DFT results

formula	symmetry	method	average DOS within approximately ±0.4 eV of the Fermi level [states/eV per atom]
orthorhombic lanthanum titanium trioxide	Pnma, no. 62	PBEsol	0.428